Task: estimate the DFT-r2SCAN result for cubic Ru2CoSi [F-43m, #216] (remark: doubtful: the cell is unstable against strain in DFT).
Answer: longitudinal speed of sound in a polycrystal 5.879 km/s, transverse speed of sound in a polycrystal 2.672 km/s and elastic Debye temperature 382.4 K